First-principles data

PBEsol+DMFT at 600 K, paramagnetic run on Na2MnFeO4 (P2/m), double counting: following, kelvin: 600 finished: paramagnetic DFT+DMFT gap = 1.7 eV, largest dynamically screened local magnetic moment along a single axis in the paramagnetic phase (DMFT) = 4.7 μ_B, maximum DMFT instantaneous local moment √⟨m_z²⟩ = 4.76 μ_B
r2SCAN meta-GGA run on BaPtTe (P213) finished: E_form = -1.15 eV/atom